| compound | symmetry | method | calculated band gap [eV] | experimental value |
|---|---|---|---|---|
| CmO2 | Fm-3m, No. 225 | HSE06 | 0.00 | - |
| Os3Na5O12 | P31m, No. 157 | HSE06 | 0.00 | - |
| YWO4 | Cmmm | HSE06 | 1.74 | - |
| CuAgSe3 | C2/c, No. 15 | r²SCAN | 0.00 | - |
| RuCo3La2P4 | P-4m2, No. 115 | r²SCAN | 0.00 | - |
| PbPtCl6 | R-3m | HSE06 | 2.56 | - |
| NaMgIrO4 | Imma | HSE06 | 2.03 | - |
| ScY2Rb3O6 | C2/m, No. 12 | HSE06 | 5.05 | - |
| SnPd2Se3 | P-3m1, No. 164 | HSE06 | 0.00 | - |
| Na2HgSiS4 | I-4 | HSE06 | 3.26 | - |
| C11H12O2S2 | P2_1, No. 4 | HSE06 | 3.71 | - |
| Tl3SeI | P6_3/mmc, No. 194 | HSE06 | 1.51 | - |
| C12H9O3PSe | R3c, No. 161 | HSE06 | 4.16 | - |
| NiPt2 | P21/c | r²SCAN | 0.00 | - |
| MnB4 | Pnnm | HSE06 | 0.00 | - |
| AlSb | P4_2/mnm, No. 136 | HSE06 | 1.35 | AlSb (sphalerite, F-43m): band gap = 1.6 eV (298 K) |
| Al4FeLa | P2_1/m, No. 11 | r²SCAN | 0.00 | - |
| Nb3CuBa4O12 | Im-3m, No. 229 | HSE06 | 1.24 | - |
| CaAl2SiO6 | Cc | GW (G₀W₀@r2SCAN) | 8.06 | - |
| HgRbBrCl2 | Cmcm, No. 63 | HSE06 | 2.87 | - |
| CeFrCl5 | Immm, No. 71 | HSE06 | 2.95 | - |
| C4H6N6O3 | C2/c | r2SCAN+rVV10 | 2.46 | - |
| AgTlSeO4 | I-4, No. 82 | HSE06 | 3.96 | - |
| CoCaP2O7 | P-1, No. 2 | HSE06 | 4.96 | - |